With DFT-r2SCAN, we obtain for interstitial H in amorphous InGaZnO4 of low density (5.24 g/cm³) (168-atom sample no. 3) (remark: a learned potential made the glass; not checked against measurements; the RPA puts such levels lower in energy) a position of the (+1/-1) defect level below the bottom of the conduction band (energetically most favourable site for each charge, hydride centres only at -1) of -0.83 eV and a (+1/-1) charge transition level below the conduction band minimum, between the most stable site of each charge state of -0.43 eV. With r2SCAN+rVV10, we obtain for one O₂ molecule on free-standing nanoporous monolayer h-BN (one six-atom ring removed, 6 rim atoms each terminated by one H) (dissociated and chemisorbed) (remark: bonds of the sheet break open; the molecule pulls one of the sheet's atoms from its place; one such state, which may not be the lowest) a displacement of the most displaced sheet atom of 1.63 Å and a total spin moment Ms of 0.00 μB. Calculations on the Zn_Ge defect in rhombohedral GeTe with DFT-HSE06 yield a r_min(Zn–Te), charge state q = 0 of 2.65 Å and a Zn displacement from the ideal lattice site, charge state 0 of 0.50 Å. Calculations on the gas-phase reaction HfCpCl3 + SiH3OH → Hf(OSiH3)CpCl2 + HCl (second reactant: a molecular model of a lone silanol, in its smallest model; surface modeled: silica) with PW6B95-D3(BJ)//ωB97X-D3(BJ) (remark: not checked against measurements) yield a molar reaction enthalpy ΔrH at T = 298 K of -0.2 kJ/mol. With DFT-r2SCAN, we obtain for a self-supporting film (orientation (001), thickness 0.59 nm) of NbAs [I4₁md] (thickness: 4 atomic layers, termination: asymmetric (Nb on top), adsorbate: O (ordered, top side only), coverage: 8.3 atoms/nm²) (remark: this method missed its lab check on elements' work functions) a WF (avg. of top and bottom faces) of 5.29 eV. Calculations on clean AlN(101̄0) with adsorbed TiCl₄ (non-dissociative adsorption, θ = 1.08 nm⁻²) with r2SCAN+rVV10 (remark: partly dissociated, with a bond stretched by over 18%) yield a deformation energy of the surface of 3.07 eV, an adsorbate distortion energy of 5.83 eV, an interaction term of the adsorption energy, with adsorbate and surface in their deformed geometries of -13.69 eV, an E_ads,nl (nonlocal dispersion part of the adsorption energy) of -0.60 eV, a change in zero-point energy upon adsorption of 0.04 eV and a highest harmonic wavenumber of the adsorbate of 467 cm-1. With r2SCAN+rVV10, we obtain for tetrakis(dimethylamido)zirconium adsorbed on a full inhibitor layer of aniline (bound by aniline → C6H6N* + ½ H2; 4.5 per nm²), less one molecule per cell, on bare TiN(100) (1.78 nm² cell) (remark: not checked against measurements) an E_ads of the molecule (negative = bound) of -0.77 eV. Calculations on the first intermediate in the aqueous cleavage of the Si-Si bond of Si(SiH3)F2-SiH3 (a cluster model of silicon) by water (helped by F⁻) (3 further explicit waters, etchant at 1 mol/L, associative path; at this point: adduct) with ωB97M-V/SMD//B3LYP-D4 yield a Si-Si WBO (bond to leaving group) of 0.91, a central Si atomic charge (IAO) of 1.17 e, an IAO charge on the leaving Si of 0.31 e and a Wiberg bond index of the newly formed Si–O bond of 0.66. Calculations on cation-codoped polar orthorhombic ZrO₂ containing Gd (3.12% of cation sites) and Nb (3.12% of cation sites) (σ = 0, Zr₃₀GdNbO₆₄ SQS (one configuration), homogeneous P reversal through Pbcm, O anions traversing the metal planes) with DFT-r2SCAN (remark: the same calculation in r2SCAN+rVV10 missed its lab check; real films switch at far lower fields) yield an intrinsic coercive field from the maximum slope of the switching path, forward of 14.5 MV/cm and a backward intrinsic coercive field (maximum-slope estimate from the switching path) of 14.6 MV/cm. Calculations on the reaction NMe2* → MeN=CH2* + H* (ligand's decomposition on a metal; following HNMe2 → NMe2* + H) on bare Ru(0001) (1.01 nm² cell) with RPBE//r2SCAN+rVV10 (remark: not checked against measurements) yield an energy change of the reaction of -0.23 eV. With ωB97X-D3(BJ), we obtain for the transition state of the gas-phase reaction MoOCl4 + Si(OOH)(OSiH3)3 → Mo(OOSi(OSiH3)3)(OH)Cl4 (singlet path; second reactant: a molecular model of a hydroperoxide; surface modeled: silica) (remark: another of the model's groups binds in the highest saddle, which may lie too low) a magnitude of the imaginary wavenumber of 1443 cm-1, a Mo···O separation in the additional bonding contact between the reactants of 2.18 Å, a Mo-O Mayer bond order (extra bond between the reactants) of 0.36 and a Hirshfeld group charge Q of the atoms originating from the first reactant of -0.06 e. With PBEsol ΔSCF on r2SCAN+rVV10 geometries, we obtain for a Cl atom (bonded to Si; accepting an H bond from O; one of 3 alike) of intact adsorbed SiCl4 on a-HfO₂ (6.7 OH/nm²) (at a coverage of 0.84/nm²) (remark: not checked against measurements; one small patch, and a learned potential made the glass; at best metastable, as a reacted form is lower) a Cl 2p3/2 binding energy shift relative to Cl bonded to Si in gas-phase SiCl₄ of -3.75 eV.